DFT results

gas-phase reaction TiCp2Me2 + HF → TiCpMe2F + CpH
functional: PBE0-D3(BJ)
absolute value of the TS imaginary frequency: 743 cm^-1
breaking F-H bond length in the transition state: 1.141 Å
breaking Ti-C bond length in the transition state: 3.635 Å
internuclear distance of the partially formed C-H bond in the activated complex: 1.431 Å
internuclear distance of the partially formed Ti-F bond in the activated complex: 2.022 Å